First-principles data

1. amorphous Ga-Zn mixed oxide with a molar Ga-to-Zn ratio of 1:1, O atom (bonded to 2 Ga and 1 Zn; 3.03 Å from the defect) at an O vacancy with one H 2.5 Å away (charge -1; as H on metal; the missing O was bonded to 1 Ga and 2 Zn; the metals nearest to the vacant site are Ga at 1.6 Å, Zn at 1.7 Å, Zn at 2.2 Å, Ga at 2.9 Å and Ga at 3.3 Å): r2SCAN (remark: such values missed their lab check; a learned potential made the glass; metals trap two of the electrons) ¹⁷O C_Q 5.25 MHz, ηQ 0.47
2. cubic Y2O3 [Ia-3], fluorine–fluorine defect pair (F_O–F_O), charge +1, spin 1/2, about C1 symmetry, nucleus: O with 4 Y at 2.19 to 2.33 Å, 2.19 Å from the atom with the most spin: HSE06 (remark: this charge is never the stable one) p-projected spin magnetization within the atom's PAW sphere 0.008 electrons
3. rearranged form of fluorinated β-Ga2O3(010), with terminal F and bridging F, recoil ejection of O from the surface, kick along the outward normal to the O atom, which has 3 O-Ga bonds to the surface and lies 1.75 Å below the highest atom, 1.37 nm² cell at 0 K, one trajectory after a recoil of 9.664 eV: r²SCAN molecular dynamics potential energy gain after 5.08 fs 1.03 eV, potential energy gain after 10.68 fs 3.32 eV, potential energy gain after 16.34 fs 5.56 eV, potential energy gain after 25.75 fs 7.09 eV, potential energy gain after 38.05 fs 7.75 eV, potential energy gain after 53.85 fs 8.14 eV
4. Ga1 P1 [F-43m], Ni interstitial at the P-core 90° Shockley partial dislocation, Burgers vector 1/6⟨112⟩, line along ⟨110⟩, glide plane (111), core structure: glide set, with the double-period reconstruction, one defect per 15.4 Å of line: dielectric-dependent r²SCAN hybrid on r²SCAN geometries (remark: the same calculation in r2SCAN missed its lab check in Si; includes the potential of a charged line, which depends on the cell) binding energy to the dislocation (positive = attractive) for a mid-gap Fermi level, charge state -2 at the core and 0 in the bulk 1.38 eV
5. reaction Rh(CH2CHCH2)(CO)2* → Rh(CH2CHCH2)(CO)* + CO* on Si-terminated MnP-type RhSi(011) (axes b < a < c) precovered with 7.6 I per nm², 1.58 nm² cell: rev-vdW-DF2 (remark: this method missed its lab check on clean surfaces' barriers; it binds differently on the clean surface; the clean surface's value is doubtful) TS energy shift, covered minus clean surface, gas-referenced 2.86 eV
6. the reaction BH2OC(CF3)(CHC(CF3)(O))* → BHOC(CF3)(CHC(CF3)(O))* + H* on Rh(100): optB88-vdW//rev-vdW-DF2 (remark: the same calculation in rev-vdW-DF2 missed its lab check) TS energy vs. gas-phase reactant -2.52 eV
7. clean (-111) face of m-HfO2, reaction TiCl4 → TiCl3* + Cl* (dissociative adsorption), 1.31 nm² cell: r²SCAN+rVV10 (remark: this method missed its lab check on barriers) barrier height ΔE‡ referenced to the adsorbed reactant state 0.36 eV, transition-state energy relative to the separated reactants -2.78 eV, reverse barrier 0.27 eV
8. CsCl-type RuAl(110) with 12.7 N/nm² at its interface with another CsCl-type RuAl(110), listed from the bottom up, close-packed rows parallel: PBEsol + Landauer transport (remark: the same calculation in r2SCAN missed its lab check on sharp joins of pure metals; an idealized interface; its magnetic state is unsure; a lower structure may exist) area-specific resistance 2.87 fΩ m², mean probability of electron backscattering at the interface 79.7 %, area-normalised Landauer conductance, G/A 0.2776 ×10¹⁵ S/m²
9. an O vacancy with added H near the interface of Al2SiO5 on GaN(0001), 0.8 Å into the amorphous Al2SiO5 from interface 1, the Ga face, (0001), of GaN against Al2SiO5: r2SCAN (remark: one site in one model; a lower structure may be missing; the passivant doesn't stay bonded at the defect; not checked against measurements) binding energy of H relative to a free H atom (positive if bound), charge state +2 before and after binding 0.75 eV, binding energy relative to an isolated H atom (positive if bound) with the Fermi level at the valence band maximum of GaN 4.20 eV, Eb vs. free H atom (EF = Ev + Eg/2 in GaN, > 0 if bound) 3.02 eV
10. Si2 Ti1 [Cmcm], platinum at the titanium position (Pt_Ti), rich limits set by the pure elements or spontaneous vacancies, ignoring other compounds: r2SCAN (remark: not checked against measurements) solution energy of Pt under Ti-rich conditions, relative to bulk Pt 2.49 eV, solution energy of Pt under Si-rich conditions, relative to bulk Pt 1.08 eV
11. interstitial N at the θ-CuAl2 (112)[1-10] symmetric tilt grain boundary, 1.21 solute atoms per nm²: r²SCAN + Landauer transport (remark: this method missed its lab check on pure metals' clean boundaries; may include another fault beside the boundary; a lower structure may exist; may not be converged) change in specific resistance relative to the clean grain boundary 0.153 fΩ m², area-specific resistance 0.741 fΩ m², mean probability of electron backscattering at the interface 42.4 %, area-normalised Landauer conductance, G/A 0.5728 ×10¹⁵ S/m²
12. CH3C(CH)CH2 adsorbed on Al/Cu-terminated η2-CuAl(001) (axes b < c < a): rev-vdW-DF2 (remark: this method missed its lab check) formation energy ΔEf with respect to gaseous CH4 and H2 2.97 eV
13. H interstitial near the interface between Al2O3 and In-terminated InAs(001), 1.0 Å into the InAs from interface 2, the lower cation-terminated (001) face of InAs against Al2O3, bonded to 1 O at charge +1, bonded to 1 In at charge -1: HSE06 (remark: one site in one model) M_tot (spin) for charge state +1 0.00 μ_B, nearest-neighbor distance of the H atom, to O, charge state +1 0.963 angstrom, IAO-based partial atomic charge on H at total charge +1 0.35 e
14. surface-hydroxylated anatase TiO2(001) (4.7 OH_t/nm²), O atom (in C8H19O3Ti; bonded to C and Ti; one of 2 alike) of the adsorbed product of the step O-Ti(OtBu)3* + H2O → O-Ti(OH)(OtBu)2* + tBuOH (earlier: Ti(OtBu)4 binds at O-H and loses OtBu as tBuOH), coverage 0.78 per nm²: r²SCAN+rVV10 (remark: the real surface's full reconstruction is left out; the product may have lower forms) bond distance R(O–C) 1.43 angstrom, bond distance R(O–Ti) 1.78 angstrom, height above the topmost non-hydrogen atom of the adsorbate-free surface 2.3 angstrom
15. (101) surface of α-cristobalite SiO2 with a single-silanol density of 4.9 nm⁻², C atom (in C8H19HfN2; bonded to 3 H and C; one of 4 alike) of the adsorbed product of the step O-Hf(NEt2)3* → O-Hf(NEt2)(NEtCHMe)* + HNEt2 (earlier: Hf(NEt2)4 binds at O-H and loses NEt2 as HNEt2), coverage 0.61 per nm²: r²SCAN ΔSCF on r²SCAN+rVV10 geometries (remark: not checked against measurements; the product may have lower forms) core-level C 1s binding-energy shift (relative to C bonded to 3 H and C in gaseous Hf(NEt2)4) -0.15 eV, initial-state part of the C 1s shift (relative to C bonded to 3 H and C in gaseous Hf(NEt2)4) 0.13 eV
16. gas-phase dissociation TeCl(NHtBu) → TeCl + NHtBu: CCSD(T)//ωB97X-D3(BJ) (remark: not checked against measurements) energy required to break the bond at T = 0 K 2.29 eV